r2SCAN+rVV10 run on clean Cu(111), tetrakis(tert-butoxo)hafnium adsorbed on a full inhibitor layer of acetic acid (bound by AcOH → C2H3O2* + ½ H2; 6.7 per nm²), simulation cell cross-section 1.48 nm² finished: shortest distance from the molecule's H to an inhibitor's C = 2.83 Å, height of the precursor's Hf above the undisturbed layer's top heavy atom = 5.2 Å, net Bader charge of the adsorbed molecule = 0.00 e
r2SCAN+rVV10 run on amorphous Si3N4 with 4.3 NH2 and 4.3 NH per nm², reaction [C2H3O2]* + Ru(EtCp)(NC4H4) → EtCp* + [C2H3O2]Ru(NC4H4) (Ru(EtCp)(NC4H4) = (ethylcyclopentadienyl)(pyrrolyl)ruthenium) at a full inhibitor layer of acetic acid (bound by AcOH + NH2* → C2H3O2* + NH3; 4.3 per nm²), 1.16 nm² cell (remark: not checked against measurements; from a constrained structure, not a true saddle; its edge-sharing tetrahedra may be unusually reactive; one patch of a glass that a learned potential made; the slab has a lower form) finished: transition-state energy (relative to the separated reactants) = 4.70 eV, activation barrier (from the adsorbed state) = 5.56 eV
DFT (r2SCAN) run on amorphous In-Ga-Zn oxide (In:Ga:Zn = 2:1:1), O atom (bonded to 1 In and 3 Zn; 3.08 Å from the defect) at interstitial H (charge +1; as a hydroxyl; nearest metals Zn at 2.4 Å, Ga at 2.5 Å, In at 2.6 Å, In at 2.7 Å and In at 2.7 Å) (remark: such values missed their lab check; a learned potential made the glass) finished: quadrupole coupling C_Q of ¹⁷O = -2.80 MHz, field-gradient asymmetry η = 0.68
HSE06 on r2SCAN geometries run on low-density amorphous InGaZnO4 (5.24 g/cm³), O atom (bonded to 1 In and 2 Ga at 1.89 to 2.19 Å), melt-quench model no. 4, without defects (remark: such values missed their lab check; a learned potential made the glass) finished: quadrupole coupling C_Q of ¹⁷O = 5.63 MHz
r2SCAN+rVV10//rev-vdW-DF2 run on decomposition of adsorbed BHOC(CF3)(CHC(CF3)(O)) to adsorbed hfac and BH on Ru(0001), hfac: hexafluoroacetylacetonate (remark: the same calculation in rev-vdW-DF2 missed its lab check) finished: activation barrier from the adsorbed reactant = 1.13 eV
transition-state theory on r2SCAN+rVV10 run on TiN (100), bare, reaction Ru(dmbd)(CO)3 → Ru(CO)3* + dmbd* (Ru(dmbd)(CO)3 = tricarbonyl(2,3-dimethylbutadiene)ruthenium) at a full inhibitor layer of ethanol (bound by EtOH → C2H5O* + ½ H2; 6.7 per nm²), A = 1.78 nm², P = 10 Pa (remark: not checked against measurements; from a constrained structure, not a true saddle; the final products' energy is unknown; with estimated vibrations) finished: log10 of the net rate per site in s⁻¹, ignoring competing reactions (150 °C) = -49.9, log10 of the net rate per site in s⁻¹, ignoring competing reactions (250 °C) = -41.1, log10 of the net rate per site in s⁻¹, ignoring competing reactions (350 °C) = -35.0
DFT (r2SCAN) run on amorphous Ga2O3, Ga atom (bonded to 5 O; to 4 O without the defect; 2.48 Å from the defect) at interstitial H (charge -1; as a hydroxyl; nearest metals Ga at 2.0 Å, Ga at 2.5 Å, Ga at 2.5 Å, Ga at 3.1 Å and Ga at 3.7 Å) (remark: such values missed their lab check; a learned potential made the glass; metals trap two of the electrons, and in HSE06 such forms are almost never as stable as charge +1) finished: quadrupole coupling C_Q of ⁷¹Ga = 20.5 MHz, field-gradient asymmetry η = 0.54
PBEsol ΔSCF on r2SCAN+rVV10 geometries run on p(2×2) asymmetric-dimer reconstruction of clean Si(100), Cl atom (bonded to Si of the surface) of reacted SiCl2 (split into ClSi (on Si) and Cl (on Si)), at a coverage of 0.85/nm² (remark: its lab check passed, but had no case like this; other products may be lower) finished: core-level Cl 2p3/2 binding energy (from the vacuum level of the adsorbate-free surface, calibrated to one measured line) = 203.96 eV
HSE06 ΔSCF on r2SCAN+rVV10 geometries run on a-SiO2 (4.1 Si-CH3/nm²), Hf atom (in HfI3; bonded to 3 I, and to O of the surface) of reacted HfI4 (split into HfI3 (on O) and I (on Si)), at a coverage of 0.69/nm² (remark: its lab check passed, but had no case like this; one small patch, and a learned potential made the glass; its calibration, in a metal, may not carry over; other products may be lower; less sure for a transition metal in a compound) finished: core-level Hf 4f7/2 binding energy (from the vacuum level of the adsorbate-free surface, calibrated to one measured line) = 22.16 eV
PW6B95-D3(BJ)//ωB97X-D3(BJ) run on gas-phase protolysis Rh(C2H4)2Cp + CH3OH → Rh(C2H4)2(CH3O) + CpH (remark: the same calculation in ωB97M-V missed its lab check on transition metals' reaction enthalpies) finished: reaction enthalpy at 298 K = 166.8 kJ/mol
r2SCAN+rVV10 run on hydroxylated α-Al2O3(0001) surface (15.3 bridging OH nm⁻²), reaction O-H* + (O)2AlEt* → (O)3Al* + C2H6 (later ligand exchange; following O-H* + AlEt3 → O-AlEt2* + C2H6 and then O-H* + O-AlEt2* → (O)2AlEt* + C2H6; the grafted Al is bonded to one Al, two O and one OH of the surface), periodic surface cell, 1.37 nm² (remark: not checked against measurements) finished: reaction energy (to the separated products) = 1.73 eV, reaction energy (to the separated products, at the best site found) = 1.35 eV
HSE06 on r2SCAN geometries run on In-Ga-Zn oxide (amorphous, 4:2:3 metal atomic ratio), O atom (bonded to 1 In and 2 Ga; 3.27 Å from the defect) at an O vacancy (charge 0; the missing O was bonded to 1 In, 1 Ga and 1 Zn; nearest metals Ga at 1.5 Å, Zn at 1.6 Å, In at 2.1 Å, In at 3.2 Å and In at 3.4 Å) (remark: such values missed their lab check; a learned potential made the glass) finished: quadrupole coupling C_Q of ¹⁷O = -5.02 MHz